Calculated properties

Compound	Space group	Case	Method	Remark	Result
AuGe4Pd3Sr2	C222, No. 21	-	r2SCAN	-	average volume per atom 20.3 Å³ per atom
rock-salt SnTe	Fm-3m	In substituting for Sn, 1 in 16	PBEsol	doubtful	substitution energy -0.10 eV
MoN2Ti(10-10) slab	P-3m1, No. 164	d_slab = 9.8 Å	PBEsol	-	average nearest-neighbor distance ⟨dNN⟩ 2.073 Å; geometric slab thickness excluding atomic radii 8.586 Å; smallest interatomic separation 1.965 Å
thorium tritelluride	P21/m, No. 11	-	r²SCAN+D3(BJ)	doubtful: differences from other cells or methods may come from unequal k-meshes, smearings or other settings	me* 0.34 m0